1. BeIn₂S₄ (#82): DFT-r2SCAN largest principal effective mass of holes 1.19 m_0, DOS effective mass md* for holes 2.65 m_0, VB1–VB2 splitting at the VBM 0.00 eV, minimum splitting between the top two valence bands near the VBM 0.00 eV
2. defect chalcopyrite ZnGa2S4 (I-4): DFT-r2SCAN largest principal effective mass of holes 1.04 m_0, DOS effective mass md* for holes 3.66 m_0, VB1–VB2 splitting at the VBM 0.00 eV, minimum splitting between the top two valence bands near the VBM 0.00 eV